Relaxed structures from a DFT study of Li on Ga's site next to Sn on Ga's site in Ga2O3 (C2/m)

They can include metastable forms and reference structures, such as a clean host or a free molecule. Learned potentials proposed many of the starting structures, and made any amorphous part.

A periodic cell (Ga66LiO102Sn, charge +1, net moment 2 μB), relaxed in HSE06:
170
Lattice="-3.3664 -4.563 -11.2802 -1.3865 -12.168 5.6401 -10.8923 6.084 -5.6401" pbc="T T T"
Ga -13.561 1.506 -15.269
O -13.093 -4.572 -13.505
O -13.092 -1.539 -13.492
O -13.103 1.495 -13.492
Ga -10.213 -3.042 -12.929
Ga -10.2 -0.003 -12.947
O -9.215 -1.522 -12.653
O -9.216 -4.558 -12.637
Ga -13.427 -6.092 -12.351
Ga -13.421 -3.062 -12.333
Ga -13.42 -0.03 -12.328
O -11.557 -6.093 -11.68
O -5.417 -4.566 -11.629
O -11.547 -3.046 -11.631
O -11.542 0.001 -11.646
O -13.616 -7.621 -10.952
O -7.477 -6.084 -10.897
O -13.61 -4.557 -10.948
O -7.466 -3.044 -10.911
O -13.592 -1.524 -10.916
Ga -11.714 -10.632 -10.246
Ga -11.741 -7.554 -10.191
Ga -5.582 -6.09 -10.223
Ga -11.737 -4.614 -10.189
Ga -5.579 -3.054 -10.235
Ga -11.703 -1.535 -10.239
Ga -11.702 1.514 -10.228
O -9.813 -7.612 -9.851
O -3.664 -6.092 -9.913
O -9.811 -4.558 -9.85
O -9.794 -1.525 -9.905
O -9.787 1.519 -9.919
Ga -8.809 -9.125 -9.62
Ga -8.832 -6.086 -9.605
Ga -8.808 -3.044 -9.618
Ga -8.808 -0.006 -9.621
O -12.057 -12.153 -9.08
O -12.057 -9.118 -9.071
O -5.913 -7.611 -9.067
O -12.079 -6.084 -9.098
O -5.917 -4.57 -9.064
O -12.053 -3.05 -9.066
O -5.921 -1.528 -9.089
O -12.045 -0.004 -9.079
O -12.01 3.058 -9.086
O -8.35 -12.165 -7.845
O -8.359 -9.116 -7.839
O -8.376 -6.083 -7.825
O -8.36 -3.05 -7.836
O -8.354 -0.002 -7.844
Ga -5.444 -10.655 -7.303
Ga -11.643 -9.155 -7.305
Ga -5.414 -7.618 -7.305
Li -11.692 -6.085 -7.309
Ga -5.425 -4.581 -7.302
Ga -11.651 -3.015 -7.299
Ga -5.501 -1.55 -7.315
Ga -11.598 0.003 -7.301
Ga -11.599 3.044 -7.296
O -4.459 -12.175 -7.01
O -10.608 -10.643 -7.012
O -4.445 -9.142 -7.017
O -4.439 -6.095 -7.008
O -4.469 -3.043 -7.013
O -10.617 -1.525 -7.008
O -10.611 1.522 -7.014
O -10.597 4.557 -7.023
O -10.594 -7.626 -6.917
O -10.598 -4.542 -6.912
Ga -8.69 -13.684 -6.68
Ga -8.687 -10.646 -6.687
Ga -8.596 -7.606 -6.663
Ga -8.6 -4.562 -6.66
Ga -2.567 -3.112 -6.677
Ga -8.701 -1.519 -6.684
Ga -8.704 1.523 -6.687
O -6.793 -13.689 -6.005
O -6.786 -10.653 -6.005
O -12.959 -9.124 -6.009
O -6.753 -7.607 -6.001
O -6.758 -4.565 -5.995
O -6.806 -1.522 -6.003
O -6.816 1.529 -6.003
O -12.959 -6.084 -5.905
O -8.85 -12.167 -5.279
O -8.819 -9.127 -5.28
O -8.798 -6.084 -5.282
O -2.706 -4.567 -5.271
O -8.824 -3.041 -5.277
O -2.75 -1.558 -5.253
O -8.857 -0.002 -5.28
O -8.857 3.042 -5.281
Ga -6.959 -12.171 -4.605
Ga -6.939 -9.128 -4.593
Ga -13.075 -7.589 -4.59
Ga -6.926 -6.079 -4.566
Ga -6.949 -3.035 -4.578
Ga -6.973 0.007 -4.593
Ga -6.979 3.053 -4.588
O -11.122 -4.556 -4.456
O -11.116 -7.619 -4.448
O -5.053 -15.23 -4.281
O -5.038 -9.114 -4.274
O -5.026 -6.079 -4.263
O -5.045 -3.047 -4.261
O -11.185 -1.523 -4.284
O -5.048 0.006 -4.284
O -11.19 1.521 -4.276
O -5.042 -12.172 -4.239
Ga -4.062 -13.71 -4.037
Ga -4.055 -10.638 -4.034
Ga -10.167 -9.145 -3.992
Ga -4.039 -7.599 -3.983
Ga -10.169 -6.085 -4.028
Ga -4.045 -4.559 -3.969
Ga -10.179 -3.028 -4
Ga -10.204 0.002 -3.988
Ga -10.199 3.037 -3.983
Ga -4.093 -1.521 -3.942
O -7.303 -10.646 -3.447
O -7.288 -7.603 -3.436
O -7.288 -4.558 -3.426
O -7.28 -1.514 -3.437
O -7.29 1.524 -3.432
O -3.62 -13.762 -2.241
O -3.623 -10.575 -2.237
O -9.745 -9.122 -2.216
O -3.596 -7.58 -2.204
O -9.776 -6.087 -2.245
O -3.583 -4.544 -2.199
O -9.745 -3.059 -2.233
O -3.6 -1.511 -2.188
O -3.598 1.525 -2.193
Ga -6.891 -10.617 -1.672
Ga -6.844 -7.586 -1.658
Ga -6.836 -1.516 -1.658
Ga -6.841 -4.551 -1.644
O -5.918 -12.167 -1.394
O -5.869 -9.119 -1.372
O -5.846 -6.073 -1.369
O -11.982 -4.563 -1.389
O -5.848 -3.036 -1.352
Ga -10.077 -7.601 -1.053
Ga -10.069 -4.565 -1.056
Sn -3.923 -12.169 -1.034
Ga -3.967 -9.057 -1.034
Ga -3.934 -6.058 -1.045
Ga -3.939 -3.032 -1.029
Ga -3.943 0.005 -1.027
O -2.076 -9.128 -0.366
O -8.196 -7.595 -0.375
O -2.049 -6.084 -0.362
O -8.193 -4.571 -0.364
O -2.049 -3.036 -0.359
O -4.144 -10.607 0.386
O -4.106 -7.598 0.371
O -10.242 -6.086 0.351
O -4.098 -4.559 0.369
Ga -2.208 -4.564 1.049
Ga -2.19 -10.667 1.05
Ga -2.209 -7.604 1.05
O -6.452 -9.108 1.371
O -6.436 -6.076 1.372
Ga -5.49 -10.628 1.695
Ga -5.456 -7.595 1.665
O -2.502 -12.171 2.237
O -2.508 -9.146 2.193
O -2.547 -6.089 2.205
Ga -2.082 -12.169 4.014
Ga -2.083 -9.129 3.978

A periodic cell (Ga66LiO102Sn, net moment 1 μB), relaxed in HSE06:
170
Lattice="-3.3664 -4.563 -11.2802 -1.3865 -12.168 5.6401 -10.8923 6.084 -5.6401" pbc="T T T"
Ga -13.565 -1.522 -15.255
Ga -13.565 1.515 -15.261
O -13.099 -4.564 -13.488
O -13.09 -1.525 -13.487
O -13.106 1.518 -13.488
Ga -10.211 -3.044 -12.943
Ga -10.203 0 -12.941
O -9.212 -4.561 -12.649
O -9.221 -1.526 -12.645
Ga -13.436 -6.083 -12.328
Ga -13.448 -3.041 -12.329
Ga -13.436 -0.005 -12.33
O -11.55 -6.085 -11.654
O -5.408 -4.559 -11.643
O -11.553 -3.046 -11.647
O -11.549 -0.002 -11.647
O -13.605 -7.613 -10.929
O -7.459 -6.088 -10.935
O -13.61 -4.565 -10.925
O -7.463 -3.047 -10.92
O -13.607 -1.521 -10.921
Ga -11.739 -10.658 -10.233
Ga -11.729 -7.612 -10.236
Ga -5.58 -6.09 -10.22
Ga -11.723 -4.564 -10.244
Ga -5.56 -3.04 -10.239
Ga -11.727 -1.514 -10.243
Ga -11.716 1.525 -10.233
O -9.808 -7.602 -9.93
O -3.663 -6.089 -9.908
O -9.81 -4.562 -9.908
O -9.816 -1.514 -9.913
O -9.811 1.518 -9.91
Ga -8.858 -9.137 -9.761
Ga -8.829 -3.033 -9.664
Ga -8.802 -6.086 -9.635
Ga -8.828 0.003 -9.609
O -12.061 -12.177 -9.071
O -12.065 -9.141 -9.089
O -5.914 -7.616 -9.059
O -12.081 -6.083 -9.103
O -5.886 -4.552 -9.079
O -12.071 -3.035 -9.091
O -5.897 -1.528 -9.068
O -12.059 0.002 -9.073
O -12.053 3.047 -9.074
O -8.344 -9.217 -7.936
O -8.235 -6.052 -7.929
O -8.368 -2.973 -7.876
O -8.369 -12.173 -7.815
O -8.359 0.02 -7.841
Ga -5.455 -13.689 -7.296
Ga -5.432 -10.65 -7.293
Ga -11.586 -9.109 -7.304
Ga -5.486 -7.599 -7.26
Ga -11.625 -6.153 -7.325
Ga -5.391 -4.558 -7.318
Ga -11.651 -3.021 -7.316
Ga -5.443 -1.518 -7.294
Ga -11.601 0.005 -7.299
Ga -11.59 3.044 -7.301
O -10.609 -7.619 -7.068
O -4.453 -12.175 -7.023
O -10.594 -10.643 -7.034
O -4.46 -9.122 -7.022
O -4.449 -6.091 -7.019
O -10.687 -4.571 -7.046
O -4.437 -3.027 -7.01
O -10.62 -1.525 -7.01
O -10.609 1.52 -7.006
O -10.607 4.564 -7.006
Ga -8.689 -13.705 -6.683
Sn -8.69 -4.603 -6.684
Ga -2.528 -3.041 -6.687
Ga -8.701 -1.467 -6.675
Ga -8.691 1.544 -6.686
Ga -8.718 -10.702 -6.566
Li -8.687 -7.575 -6.605
O -6.794 -13.695 -5.997
O -6.79 -10.668 -6.023
O -12.937 -9.137 -6
O -12.943 -6.082 -5.998
O -6.727 -4.515 -6.004
O -6.797 -1.518 -6.004
O -6.796 1.521 -6.005
O -6.724 -7.606 -5.91
O -2.707 -4.566 -5.28
O -8.859 -3.008 -5.268
O -2.697 -1.516 -5.28
O -8.852 0.001 -5.274
O -8.855 3.037 -5.274
O -8.853 -12.213 -5.246
O -8.833 -9.264 -5.244
O -8.825 -5.991 -5.184
Ga -6.94 -12.173 -4.577
Ga -6.977 -9.108 -4.621
Ga -13.083 -7.605 -4.597
Ga -6.944 -6.143 -4.572
Ga -6.914 -3.027 -4.571
Ga -6.95 0.006 -4.597
Ga -6.962 3.041 -4.592
O -5.034 -15.21 -4.272
O -5.027 -12.178 -4.273
O -11.172 -7.609 -4.273
O -11.19 -4.555 -4.284
O -5.014 -3.03 -4.265
O -11.2 -1.509 -4.265
O -5.039 0.002 -4.267
O -11.184 1.519 -4.269
O -5.042 -9.139 -4.248
O -5.03 -6.082 -4.24
Ga -4.042 -13.695 -3.977
Ga -4.053 -10.65 -3.973
Ga -10.176 -9.134 -4.002
Ga -4.061 -7.617 -3.982
Ga -10.205 -6.082 -3.964
Ga -4.043 -4.564 -3.981
Ga -10.222 -3.032 -3.966
Ga -4.031 -1.508 -3.985
Ga -10.196 0.003 -3.977
O -7.259 -10.659 -3.434
O -7.324 -7.621 -3.394
O -7.25 -4.555 -3.447
O -7.285 -1.516 -3.434
O -7.296 1.517 -3.438
O -3.576 -13.687 -2.206
O -3.594 -10.648 -2.196
O -9.754 -9.121 -2.208
O -3.594 -7.612 -2.2
O -9.748 -6.079 -2.193
O -3.581 -4.561 -2.207
O -9.731 -3.042 -2.209
O -3.58 -1.514 -2.211
O -3.592 1.517 -2.205
Ga -6.831 -10.647 -1.662
Ga -6.837 -4.561 -1.671
Ga -6.831 -1.52 -1.656
Ga -6.839 -7.606 -1.637
O -5.842 -12.168 -1.36
O -5.848 -6.08 -1.358
O -11.99 -4.561 -1.377
O -5.84 -3.042 -1.371
O -5.852 -9.126 -1.343
Ga -10.08 -7.606 -1.052
Ga -3.929 -6.088 -1.062
Ga -3.919 -3.035 -1.066
Ga -3.93 -12.17 -1.042
Ga -3.947 -9.128 -1.037
Ga -10.077 -4.562 -1.044
Ga -3.927 -0.004 -1.049
O -2.062 -9.114 -0.355
O -8.195 -7.611 -0.355
O -2.048 -6.083 -0.355
O -8.181 -4.565 -0.373
O -2.04 -3.044 -0.358
O -4.089 -4.56 0.338
O -4.099 -10.643 0.372
O -4.109 -7.594 0.38
O -10.246 -6.09 0.361
Ga -2.213 -10.647 1.048
Ga -2.227 -7.595 1.055
Ga -2.199 -4.554 1.052
O -6.436 -9.123 1.386
O -6.456 -6.103 1.356
Ga -5.445 -10.642 1.662
Ga -5.445 -7.605 1.689
O -2.535 -12.168 2.205
O -2.548 -9.12 2.209
O -2.578 -6.064 2.22
Ga -2.086 -12.167 3.982

A periodic cell (Ga66LiO102Sn, charge -1), relaxed in HSE06:
170
Lattice="-3.3664 -4.563 -11.2802 -1.3865 -12.168 5.6401 -10.8923 6.084 -5.6401" pbc="T T T"
Ga -13.55 1.519 -15.261
O -13.106 -4.565 -13.492
O -13.097 -1.529 -13.489
O -13.109 1.514 -13.483
Ga -10.215 -3.041 -12.944
Ga -10.203 0.006 -12.938
O -9.216 -4.557 -12.651
O -9.227 -1.526 -12.647
Ga -13.442 -6.085 -12.328
Ga -13.467 -3.044 -12.333
Ga -13.448 -0.011 -12.329
O -11.55 -6.081 -11.659
O -11.561 -3.046 -11.652
O -5.402 -4.557 -11.645
O -11.558 -0.008 -11.648
O -13.595 -7.611 -10.928
O -7.456 -6.078 -10.935
O -13.616 -4.562 -10.927
O -7.461 -3.051 -10.919
O -13.614 -1.525 -10.922
Ga -11.726 -4.564 -10.252
Ga -11.726 -1.513 -10.25
Ga -11.71 -10.65 -10.226
Ga -11.701 -7.618 -10.232
Ga -5.569 -6.083 -10.226
Ga -5.552 -3.032 -10.244
Ga -11.713 1.524 -10.238
O -9.791 -7.621 -9.936
O -3.649 -6.08 -9.916
O -9.813 -4.564 -9.912
O -9.815 -1.514 -9.916
O -9.817 1.513 -9.897
Ga -8.829 -3.035 -9.666
Ga -8.791 -9.14 -9.581
Ga -8.81 -6.099 -9.645
Ga -8.808 0.005 -9.636
O -12.063 -12.174 -9.07
O -12.066 -9.137 -9.083
O -5.882 -7.599 -9.075
O -12.083 -6.08 -9.11
O -5.872 -4.544 -9.083
O -12.071 -3.034 -9.095
O -5.892 -1.525 -9.072
O -12.066 0 -9.08
O -12.059 3.044 -9.074
O -8.218 -9.24 -7.897
O -8.221 -6.049 -7.945
O -8.37 -2.981 -7.877
O -8.359 0.017 -7.853
O -8.353 -12.185 -7.832
Ga -5.448 -13.69 -7.296
Ga -5.463 -10.648 -7.301
Ga -11.561 -9.104 -7.301
Ga -5.521 -7.609 -7.268
Ga -11.643 -6.141 -7.327
Ga -5.386 -4.562 -7.32
Ga -11.645 -3.017 -7.322
Ga -5.439 -1.52 -7.301
Ga -11.601 0.007 -7.309
Ga -11.592 3.044 -7.303
O -4.456 -12.172 -7.023
O -10.607 -10.65 -7.016
O -4.477 -9.124 -7.027
O -10.637 -7.59 -7.045
O -4.458 -6.102 -7.021
O -10.687 -4.567 -7.05
O -4.433 -3.028 -7.011
O -10.615 -1.522 -7.022
O -10.608 1.52 -7.012
O -10.603 4.562 -7.006
Li -8.666 -7.701 -6.765
Ga -8.691 -13.678 -6.677
Ga -8.672 -10.593 -6.697
Sn -8.687 -4.62 -6.687
Ga -2.523 -3.042 -6.685
Ga -8.696 -1.47 -6.685
Ga -8.691 1.539 -6.694
O -6.785 -13.708 -6
O -6.765 -10.696 -5.986
O -12.935 -9.138 -5.999
O -12.953 -6.072 -5.992
O -6.723 -4.51 -6.008
O -6.795 -1.516 -6.01
O -6.796 1.517 -6.004
O -6.718 -7.595 -5.89
O -8.845 -12.216 -5.266
O -2.711 -4.566 -5.278
O -8.85 -3.014 -5.273
O -2.698 -1.515 -5.275
O -8.853 0 -5.28
O -8.854 3.036 -5.273
O -8.825 -9.272 -5.223
O -8.819 -5.973 -5.169
Ga -6.953 -12.159 -4.594
Ga -6.988 -9.112 -4.621
Ga -13.081 -7.612 -4.598
Ga -6.948 -6.148 -4.565
Ga -6.911 -3.033 -4.573
Ga -6.95 0.007 -4.602
Ga -6.964 3.046 -4.59
O -5.021 -15.208 -4.27
O -5.027 -12.182 -4.261
O -11.176 -7.618 -4.258
O -11.186 -4.565 -4.285
O -5.011 -3.025 -4.269
O -11.176 -1.527 -4.287
O -5.038 0.006 -4.263
O -11.181 1.519 -4.284
O -5.046 -9.136 -4.238
O -5.028 -6.076 -4.237
Ga -4.031 -13.691 -3.976
Ga -4.062 -10.65 -3.973
Ga -10.169 -9.143 -4.004
Ga -4.066 -7.613 -3.978
Ga -10.202 -6.094 -3.967
Ga -4.042 -4.56 -3.971
Ga -10.208 -3.047 -3.969
Ga -4.03 -1.505 -3.976
Ga -10.204 0 -3.983
Ga -10.203 3.04 -3.978
O -7.26 -10.661 -3.42
O -7.325 -7.621 -3.384
O -7.237 -4.553 -3.436
O -7.285 -1.515 -3.441
O -7.298 1.517 -3.44
O -3.574 -13.684 -2.2
O -3.595 -10.646 -2.194
O -9.754 -9.123 -2.204
O -3.595 -7.607 -2.197
O -9.747 -6.083 -2.193
O -3.585 -4.556 -2.198
O -9.728 -3.045 -2.209
O -3.584 -1.513 -2.204
O -3.598 1.524 -2.199
Ga -6.828 -10.649 -1.656
Ga -6.82 -4.56 -1.654
Ga -6.833 -1.517 -1.662
Ga -6.834 -7.608 -1.633
O -5.842 -6.086 -1.364
O -11.981 -4.563 -1.377
O -5.838 -3.031 -1.379
O -5.842 -12.171 -1.35
O -5.849 -9.128 -1.337
Ga -3.934 -12.166 -1.037
Ga -3.945 -9.121 -1.036
Ga -10.075 -7.607 -1.049
Ga -3.932 -6.078 -1.038
Ga -10.067 -4.564 -1.041
Ga -3.925 -3.039 -1.039
Ga -3.928 0.003 -1.046
O -2.056 -9.118 -0.361
O -8.19 -7.613 -0.353
O -2.043 -6.088 -0.369
O -8.179 -4.563 -0.375
O -2.037 -3.036 -0.362
O -4.101 -10.639 0.378
O -4.1 -7.602 0.377
O -10.232 -6.088 0.363
O -4.092 -4.559 0.358
Ga -2.207 -7.607 1.045
Ga -2.211 -10.653 1.05
Ga -2.214 -4.56 1.06
O -6.441 -6.088 1.348
O -6.438 -9.118 1.382
Ga -5.447 -10.634 1.669
Ga -5.446 -7.593 1.681
O -2.535 -12.173 2.209
O -2.532 -9.131 2.206
O -2.501 -6.098 2.192
Ga -2.079 -12.168 3.983

A periodic cell (Ga66LiO102Sn, charge +1, net moment 2 μB), relaxed in DD-r2SCAN (26.5% exact exchange):
170
Lattice="-3.3153 -4.5262 -11.2031 -1.3831 -12.0698 5.6015 -10.7797 6.0349 -5.6015" pbc="T T T"
Ga -13.401 1.495 -15.162
O -12.939 -4.535 -13.413
O -12.937 -1.525 -13.4
O -12.946 1.485 -13.397
Ga -10.085 -0.004 -12.858
Ga -10.099 -3.018 -12.842
O -9.106 -4.522 -12.551
O -9.104 -1.51 -12.568
Ga -13.279 -6.043 -12.266
Ga -13.272 -3.036 -12.249
Ga -13.271 -0.029 -12.242
O -11.424 -6.042 -11.595
O -11.41 0.001 -11.562
O -5.345 -4.53 -11.544
O -11.415 -3.022 -11.549
O -13.474 -7.561 -10.884
O -13.468 -4.519 -10.881
O -7.392 -6.034 -10.825
O -7.38 -3.019 -10.839
O -13.448 -1.511 -10.847
Ga -11.589 -10.549 -10.178
Ga -5.514 -6.04 -10.153
Ga -5.511 -3.028 -10.164
Ga -11.577 -1.52 -10.173
Ga -11.576 1.503 -10.155
Ga -11.618 -7.495 -10.126
Ga -11.613 -4.576 -10.125
O -9.711 -7.55 -9.773
O -3.615 -6.042 -9.839
O -9.708 -4.521 -9.772
O -9.688 -1.512 -9.833
O -9.68 1.508 -9.846
Ga -8.706 -9.051 -9.553
Ga -8.705 -3.018 -9.551
Ga -8.704 -0.004 -9.553
Ga -8.728 -6.036 -9.539
O -11.935 -12.056 -9.016
O -11.943 -9.047 -9.014
O -5.851 -7.548 -9.003
O -11.974 -6.035 -9.043
O -5.854 -4.532 -9
O -11.94 -3.023 -9.011
O -5.859 -1.514 -9.026
O -11.924 -0.004 -9.015
O -11.896 3.031 -9.02
O -8.252 -12.065 -7.79
O -8.258 -9.041 -7.785
O -8.268 -6.034 -7.774
O -8.258 -3.026 -7.783
O -8.255 -0.003 -7.789
Ga -5.392 -13.581 -7.252
Ga -5.387 -10.567 -7.253
Ga -11.539 -9.088 -7.263
Ga -5.354 -7.555 -7.254
Li -11.59 -6.035 -7.275
Ga -5.365 -4.542 -7.252
Ga -11.548 -2.983 -7.258
Ga -5.443 -1.536 -7.265
Ga -11.482 0.004 -7.25
Ga -11.483 3.019 -7.245
O -4.405 -12.075 -6.965
O -10.496 -10.554 -6.967
O -4.39 -9.067 -6.972
O -4.382 -6.044 -6.962
O -4.414 -3.015 -6.966
O -10.507 -1.515 -6.965
O -10.497 1.51 -6.968
O -10.485 4.52 -6.975
O -10.482 -7.561 -6.911
O -10.485 -4.507 -6.908
Ga -8.595 -13.572 -6.632
Ga -8.594 -10.558 -6.639
Ga -8.495 -7.542 -6.618
Ga -8.499 -4.526 -6.616
Ga -2.531 -3.084 -6.627
Ga -8.609 -1.509 -6.636
Ga -8.609 1.51 -6.638
O -6.717 -13.577 -5.959
O -6.711 -10.564 -5.959
O -12.822 -9.049 -5.961
O -6.674 -7.543 -5.954
O -6.731 -1.512 -5.956
O -6.739 1.514 -5.955
O -12.817 -6.035 -5.861
O -6.679 -4.529 -5.948
O -8.716 -6.034 -5.253
O -8.762 -12.066 -5.246
O -8.735 -9.046 -5.25
O -2.674 -4.531 -5.238
O -8.74 -3.023 -5.248
O -2.714 -1.546 -5.221
O -8.768 -0.004 -5.248
O -8.767 3.017 -5.247
Ga -6.888 -12.072 -4.572
Ga -6.869 -9.053 -4.561
Ga -12.939 -7.528 -4.552
Ga -6.899 0.006 -4.562
Ga -6.906 3.028 -4.556
Ga -6.855 -6.03 -4.535
Ga -6.878 -3.011 -4.547
O -11.012 -7.557 -4.387
O -11.019 -4.52 -4.395
O -11.076 -1.511 -4.251
O -4.993 0.005 -4.251
O -5.001 -15.107 -4.248
O -4.989 -12.073 -4.206
O -4.986 -9.04 -4.241
O -4.974 -6.031 -4.228
O -4.992 -3.023 -4.227
O -11.08 1.509 -4.243
Ga -4.012 -13.6 -4.008
Ga -4.004 -10.551 -4.006
Ga -10.063 -9.066 -3.959
Ga -3.989 -7.538 -3.954
Ga -10.068 -6.035 -3.993
Ga -10.076 -3.007 -3.969
Ga -10.098 0.002 -3.961
Ga -10.092 3.013 -3.954
Ga -3.995 -4.522 -3.94
Ga -4.038 -1.51 -3.915
O -7.239 -10.558 -3.424
O -7.225 -7.542 -3.412
O -7.223 -4.522 -3.403
O -7.215 -1.503 -3.413
O -7.223 1.511 -3.408
O -3.575 -13.654 -2.226
O -3.578 -10.485 -2.223
O -9.637 -9.051 -2.196
O -3.549 -7.52 -2.187
O -9.664 -6.038 -2.223
O -3.538 -4.508 -2.182
O -9.638 -3.031 -2.216
O -3.555 -1.5 -2.171
O -3.552 1.513 -2.177
Ga -6.83 -10.531 -1.66
Ga -6.784 -7.525 -1.647
Ga -6.78 -4.515 -1.634
Ga -6.774 -1.504 -1.647
O -5.859 -12.068 -1.387
O -5.812 -9.045 -1.365
O -5.788 -6.025 -1.363
O -11.867 -4.526 -1.381
O -5.79 -3.012 -1.344
Sn -3.878 -12.07 -1.03
Ga -3.929 -8.985 -1.023
Ga -9.98 -7.541 -1.044
Ga -3.895 -6.009 -1.036
Ga -9.971 -4.528 -1.049
Ga -3.899 -3.008 -1.021
Ga -3.902 0.005 -1.019
O -2.053 -9.055 -0.358
O -8.114 -7.535 -0.366
O -2.027 -6.035 -0.355
O -8.112 -4.531 -0.356
O -2.028 -3.011 -0.35
O -10.15 -6.038 0.346
O -4.105 -10.521 0.379
O -4.072 -7.535 0.365
O -4.064 -4.521 0.364
Ga -2.167 -10.58 1.05
Ga -2.192 -7.541 1.045
Ga -2.192 -4.526 1.043
O -6.394 -9.035 1.365
O -6.381 -6.026 1.366
Ga -5.433 -10.543 1.684
Ga -5.403 -7.533 1.656
O -2.504 -12.073 2.224
O -2.504 -9.068 2.181
O -2.537 -6.038 2.192
Ga -2.077 -12.071 3.986

A periodic cell (Ga66LiO102Sn, net moment 1 μB), relaxed in DD-r2SCAN (26.5% exact exchange):
170
Lattice="-3.3153 -4.5262 -11.2031 -1.3831 -12.0698 5.6015 -10.7797 6.0349 -5.6015" pbc="T T T"
Ga -13.407 1.503 -15.157
O -12.945 -4.527 -13.396
O -12.935 -1.513 -13.396
O -12.952 1.505 -13.397
Ga -10.098 -3.019 -12.856
Ga -10.09 0.001 -12.854
O -9.102 -4.523 -12.564
O -9.111 -1.513 -12.562
Ga -13.286 -6.034 -12.244
Ga -13.299 -3.016 -12.245
Ga -13.287 -0.005 -12.247
O -11.418 -6.036 -11.57
O -5.335 -4.523 -11.56
O -11.422 -3.021 -11.564
O -11.418 -0.001 -11.564
O -13.46 -7.551 -10.858
O -7.372 -6.039 -10.864
O -13.466 -4.527 -10.855
O -13.463 -1.508 -10.851
O -7.376 -3.023 -10.849
Ga -11.614 -10.572 -10.163
Ga -11.604 -7.55 -10.165
Ga -5.512 -6.04 -10.152
Ga -11.597 -4.526 -10.175
Ga -5.492 -3.015 -10.169
Ga -11.6 -1.501 -10.175
Ga -11.589 1.513 -10.165
O -9.703 -7.541 -9.86
O -3.614 -6.04 -9.838
O -9.702 -4.526 -9.835
O -9.709 -1.501 -9.843
O -9.703 1.506 -9.841
Ga -8.757 -9.063 -9.701
Ga -8.698 -6.04 -9.57
Ga -8.725 -3.008 -9.598
Ga -8.724 0.003 -9.544
O -11.941 -12.078 -9.009
O -11.944 -9.067 -9.025
O -5.85 -7.555 -9
O -11.961 -6.033 -9.04
O -5.822 -4.514 -9.017
O -11.951 -3.01 -9.03
O -5.833 -1.516 -9.006
O -11.937 0.002 -9.012
O -11.933 3.022 -9.012
O -8.234 -9.146 -7.889
O -8.132 -6.004 -7.878
O -8.268 -12.075 -7.763
O -8.268 -2.948 -7.823
O -8.258 0.02 -7.788
Ga -11.466 -9.035 -7.254
Ga -11.509 -6.102 -7.275
Ga -5.331 -4.522 -7.268
Ga -11.537 -2.996 -7.268
Ga -11.483 0.005 -7.25
Ga -11.473 3.02 -7.253
Ga -5.396 -13.579 -7.246
Ga -5.371 -10.564 -7.244
Ga -5.43 -7.536 -7.215
Ga -5.384 -1.506 -7.245
O -4.397 -12.077 -6.978
O -10.478 -10.558 -6.992
O -4.405 -9.047 -6.978
O -10.494 -7.554 -7.025
O -4.393 -6.043 -6.974
O -10.575 -4.532 -7.001
O -4.381 -3.002 -6.965
O -10.506 -1.513 -6.965
O -10.494 1.508 -6.961
O -10.493 4.528 -6.962
Ga -8.594 -13.595 -6.637
Li -8.595 -7.514 -6.552
Sn -8.596 -4.568 -6.641
Ga -2.49 -3.016 -6.642
Ga -8.606 -1.456 -6.63
Ga -8.596 1.531 -6.641
Ga -8.623 -10.617 -6.522
O -6.717 -13.584 -5.953
O -6.713 -10.583 -5.979
O -12.8 -9.063 -5.957
O -12.808 -6.032 -5.953
O -6.65 -4.478 -5.959
O -6.721 -1.506 -5.96
O -6.719 1.509 -5.961
O -6.648 -7.544 -5.868
O -8.763 -12.115 -5.214
O -8.744 -9.188 -5.215
O -8.736 -5.943 -5.151
O -2.676 -4.529 -5.249
O -8.768 -2.984 -5.236
O -2.666 -1.504 -5.248
O -8.762 0.002 -5.242
O -8.766 3.013 -5.243
Ga -6.905 -9.034 -4.591
Ga -12.955 -7.544 -4.567
Ga -6.879 0.006 -4.566
Ga -6.891 3.017 -4.562
Ga -6.869 -12.075 -4.547
Ga -6.873 -6.093 -4.542
Ga -6.844 -3.002 -4.54
O -11.079 -4.517 -4.251
O -4.981 -15.087 -4.241
O -4.975 -12.079 -4.242
O -4.991 -9.065 -4.216
O -11.064 -7.548 -4.24
O -4.978 -6.032 -4.208
O -4.962 -3.005 -4.233
O -11.088 -1.496 -4.233
O -4.987 0.002 -4.236
O -11.073 1.507 -4.238
Ga -10.069 -9.059 -3.975
Ga -4.012 -7.555 -3.956
Ga -3.994 -4.526 -3.954
Ga -3.982 -1.496 -3.958
Ga -3.992 -13.584 -3.95
Ga -4.003 -10.564 -3.945
Ga -10.1 -6.034 -3.937
Ga -10.113 -3.007 -3.939
Ga -10.088 0.004 -3.95
Ga -10.091 3.017 -3.948
O -7.194 -10.573 -3.411
O -7.256 -7.56 -3.371
O -7.185 -4.518 -3.423
O -7.219 -1.503 -3.41
O -7.23 1.505 -3.415
O -3.531 -13.575 -2.191
O -3.548 -10.56 -2.181
O -9.65 -9.048 -2.195
O -3.548 -7.551 -2.187
O -9.644 -6.03 -2.179
O -3.535 -4.524 -2.194
O -9.626 -3.018 -2.194
O -3.535 -1.501 -2.197
O -3.548 1.505 -2.191
Ga -6.769 -10.56 -1.651
Ga -6.776 -4.524 -1.66
Ga -6.776 -7.544 -1.626
Ga -6.769 -1.508 -1.645
O -5.783 -12.069 -1.354
O -5.788 -6.03 -1.351
O -11.872 -4.524 -1.371
O -5.781 -3.018 -1.364
O -5.793 -9.052 -1.337
Ga -3.888 -6.039 -1.056
Ga -3.878 -3.01 -1.06
Ga -3.89 -12.07 -1.035
Ga -3.907 -9.054 -1.029
Ga -9.982 -7.544 -1.045
Ga -9.979 -4.525 -1.037
Ga -3.887 -0.003 -1.041
O -8.1 -4.528 -0.366
O -2.018 -3.019 -0.354
O -2.041 -9.039 -0.348
O -8.115 -7.549 -0.349
O -2.026 -6.034 -0.349
O -4.053 -4.523 0.331
O -4.064 -10.556 0.366
O -4.074 -7.532 0.373
O -10.153 -6.04 0.355
Ga -2.196 -10.56 1.04
Ga -2.209 -7.533 1.048
Ga -2.181 -4.518 1.042
O -6.401 -6.055 1.35
O -6.38 -9.049 1.379
Ga -5.392 -10.556 1.651
Ga -5.392 -7.545 1.677
O -2.524 -12.069 2.191
O -2.537 -9.046 2.195
O -2.567 -6.014 2.205
Ga -2.079 -12.069 3.954
